Calculations on neutral zirconium on the titanium site (site 1 of 3) in Ti5ZrN6 [#12] (24-atom cell, from the pure elements) with MACE-MPA-0 (machine-learned potential) yield a formation enthalpy of 0.28 eV.